DFT results

NiLaAsO (space group P4/nmm), DFT-r2SCAN optimised crystal structure by PBEsol + Boltzmann transport with a constant mean free path (remark: not checked against measurements) => [ρ(B) − ρ(0)]/ρ(0) (orbital, B ⊥ J, mean of three axes, Bλ = 100 T nm) 0.52 %, [ρ(B) − ρ(0)]/ρ(0) (orbital, B ⊥ J, mean of three axes, Bλ = 1000 T nm) 33 %, longitudinal orbital MR ratio [ρ(B) − ρ(0)]/ρ(0) at Bℓ = 100 T nm, three-axis mean 0.23 %, longitudinal orbital MR ratio [ρ(B) − ρ(0)]/ρ(0) at Bℓ = 1000 T nm, three-axis mean 13 %
In3Te4 (space group R-3m), DFT-r2SCAN optimised crystal structure by r²SCAN + SOC + Boltzmann transport with a constant mean free path (remark: not checked against measurements; without dispersion, so weakly bound layers or chains may lie too far apart) => [ρ(B) − ρ(0)]/ρ(0) (orbital, B ⊥ J, mean of three axes, Bλ = 100 T nm) 0.92 %, [ρ(B) − ρ(0)]/ρ(0) (orbital, B ⊥ J, mean of three axes, Bλ = 1000 T nm) 60 %, longitudinal orbital MR ratio [ρ(B) − ρ(0)]/ρ(0) at Bℓ = 100 T nm, three-axis mean 0.13 %, longitudinal orbital MR ratio [ρ(B) − ρ(0)]/ρ(0) at Bℓ = 1000 T nm, three-axis mean 5.3 %
PtBa (space group P6_3/mmc), DFT-r2SCAN optimised crystal structure by r²SCAN + Boltzmann transport with a constant mean free path (remark: not checked against measurements) => [ρ(B) − ρ(0)]/ρ(0) (orbital, B ⊥ J, mean of three axes, Bλ = 100 T nm) 3.8 %, [ρ(B) − ρ(0)]/ρ(0) (orbital, B ⊥ J, mean of three axes, Bλ = 1000 T nm) 89 %, longitudinal orbital MR ratio [ρ(B) − ρ(0)]/ρ(0) at Bℓ = 100 T nm, three-axis mean 1.7 %, longitudinal orbital MR ratio [ρ(B) − ρ(0)]/ρ(0) at Bℓ = 1000 T nm, three-axis mean 28 %
Rh2LaSi2 (space group I4/mmm), DFT-r2SCAN optimised crystal structure by r²SCAN + Boltzmann transport with a constant mean free path (remark: not checked against measurements) => [ρ(B) − ρ(0)]/ρ(0) (orbital, B ⊥ J, mean of three axes, Bλ = 100 T nm) 0.83 %, [ρ(B) − ρ(0)]/ρ(0) (orbital, B ⊥ J, mean of three axes, Bλ = 1000 T nm) 26 %, longitudinal orbital MR ratio [ρ(B) − ρ(0)]/ρ(0) at Bℓ = 100 T nm, three-axis mean 0.32 %, longitudinal orbital MR ratio [ρ(B) − ρ(0)]/ρ(0) at Bℓ = 1000 T nm, three-axis mean 11 %
LuPd2Si (space group Pnma), r2SCAN structure, axes c < b < a by r²SCAN + Boltzmann transport with a constant mean free path (remark: not checked against measurements) => [ρ(B) − ρ(0)]/ρ(0) (orbital, B ⊥ J, mean of three axes, Bλ = 100 T nm) 2.6 %, [ρ(B) − ρ(0)]/ρ(0) (orbital, B ⊥ J, mean of three axes, Bλ = 1000 T nm) 63 %, longitudinal orbital MR ratio [ρ(B) − ρ(0)]/ρ(0) at Bℓ = 100 T nm, three-axis mean 1.3 %, longitudinal orbital MR ratio [ρ(B) − ρ(0)]/ρ(0) at Bℓ = 1000 T nm, three-axis mean 23 %
Li2AgSn2 (space group I41/amd), r2SCAN structure by LAK + Boltzmann transport with a constant mean free path (remark: not checked against measurements) => [ρ(B) − ρ(0)]/ρ(0) (orbital, B ⊥ J, mean of three axes, Bλ = 100 T nm) 1.9 %, [ρ(B) − ρ(0)]/ρ(0) (orbital, B ⊥ J, mean of three axes, Bλ = 1000 T nm) 45 %, longitudinal orbital MR ratio [ρ(B) − ρ(0)]/ρ(0) at Bℓ = 100 T nm, three-axis mean 0.65 %, longitudinal orbital MR ratio [ρ(B) − ρ(0)]/ρ(0) at Bℓ = 1000 T nm, three-axis mean 9.3 %
Ni3Ca2Ge2 (space group Pmma), r2SCAN-optimized geometry with lattice parameters b < c < a by PBEsol + Boltzmann transport with a constant mean free path (remark: not checked against measurements) => [ρ(B) − ρ(0)]/ρ(0) (orbital, B ⊥ J, mean of three axes, Bλ = 100 T nm) 2.6 %, [ρ(B) − ρ(0)]/ρ(0) (orbital, B ⊥ J, mean of three axes, Bλ = 1000 T nm) 54 %, longitudinal orbital MR ratio [ρ(B) − ρ(0)]/ρ(0) at Bℓ = 100 T nm, three-axis mean 1.4 %, longitudinal orbital MR ratio [ρ(B) − ρ(0)]/ρ(0) at Bℓ = 1000 T nm, three-axis mean 18 %
V3B2 (space group P4/mbm), r2SCAN structure by HSE06 + Boltzmann transport with a constant mean free path (remark: not checked against measurements) => [ρ(B) − ρ(0)]/ρ(0) (orbital, B ⊥ J, mean of three axes, Bλ = 100 T nm) 1.3 %, [ρ(B) − ρ(0)]/ρ(0) (orbital, B ⊥ J, mean of three axes, Bλ = 1000 T nm) 29 %, longitudinal orbital MR ratio [ρ(B) − ρ(0)]/ρ(0) at Bℓ = 100 T nm, three-axis mean 0.33 %, longitudinal orbital MR ratio [ρ(B) − ρ(0)]/ρ(0) at Bℓ = 1000 T nm, three-axis mean 4.7 %
Ca2LiSi3 (space group Pnnm), relaxed using the r2SCAN functional, c the shortest axis and b the longest by HSE06 + Boltzmann transport with a constant mean free path (remark: not checked against measurements) => [ρ(B) − ρ(0)]/ρ(0) (orbital, B ⊥ J, mean of three axes, Bλ = 100 T nm) 1.2 %, [ρ(B) − ρ(0)]/ρ(0) (orbital, B ⊥ J, mean of three axes, Bλ = 1000 T nm) 65 %, longitudinal orbital MR ratio [ρ(B) − ρ(0)]/ρ(0) at Bℓ = 100 T nm, three-axis mean 0.58 %, longitudinal orbital MR ratio [ρ(B) − ρ(0)]/ρ(0) at Bℓ = 1000 T nm, three-axis mean 16 %
Pd9Zr5P7 (space group Amm2), at the r2SCAN equilibrium geometry, lattice constants ordered a < c < b by r²SCAN + Boltzmann transport with a constant mean free path (remark: not checked against measurements) => [ρ(B) − ρ(0)]/ρ(0) (orbital, B ⊥ J, mean of three axes, Bλ = 100 T nm) 3.1 %, [ρ(B) − ρ(0)]/ρ(0) (orbital, B ⊥ J, mean of three axes, Bλ = 1000 T nm) 68 %, longitudinal orbital MR ratio [ρ(B) − ρ(0)]/ρ(0) at Bℓ = 100 T nm, three-axis mean 1.4 %, longitudinal orbital MR ratio [ρ(B) − ρ(0)]/ρ(0) at Bℓ = 1000 T nm, three-axis mean 23 %
hafnium tritelluride (space group P2_1/m), r2SCAN-relaxed structure, b < a < c by r²SCAN + Boltzmann transport with a constant mean free path (remark: not checked against measurements; without dispersion, so weakly bound layers or chains may lie too far apart) => [ρ(B) − ρ(0)]/ρ(0) (orbital, B ⊥ J, mean of three axes, Bλ = 100 T nm) 1.7 %, [ρ(B) − ρ(0)]/ρ(0) (orbital, B ⊥ J, mean of three axes, Bλ = 1000 T nm) 42 %, longitudinal orbital MR ratio [ρ(B) − ρ(0)]/ρ(0) at Bℓ = 100 T nm, three-axis mean 0.87 %, longitudinal orbital MR ratio [ρ(B) − ρ(0)]/ρ(0) at Bℓ = 1000 T nm, three-axis mean 14 %
TaSe3 (space group P21/m), r2SCAN structure, axes b < a < c by r²SCAN + Boltzmann transport with a constant mean free path (remark: not checked against measurements; without dispersion, so weakly bound layers or chains may lie too far apart) => [ρ(B) − ρ(0)]/ρ(0) (orbital, B ⊥ J, mean of three axes, Bλ = 100 T nm) 3.6 %, [ρ(B) − ρ(0)]/ρ(0) (orbital, B ⊥ J, mean of three axes, Bλ = 1000 T nm) 110 %, longitudinal orbital MR ratio [ρ(B) − ρ(0)]/ρ(0) at Bℓ = 100 T nm, three-axis mean 1.3 %, longitudinal orbital MR ratio [ρ(B) − ρ(0)]/ρ(0) at Bℓ = 1000 T nm, three-axis mean 22 %